Computed values

Task: estimate the HSE06 result for an indium substitutional (InGe) in Ge (in the q = -1 charge state).
Answer: distance from In to Ge (the 4 nearest Ge) 2.55 Å and stretching force constant between In and Ge (the 4 nearest Ge) 7.6 eV/Å²